First-principles data

GGA-PBEsol predicts that the (10$\bar{1}$0) face of intermetallic Mg$_2$Rh (P$\bar{6}$2m) (19.4 Å thick layer) has a surface energy of 1.27 J/m2.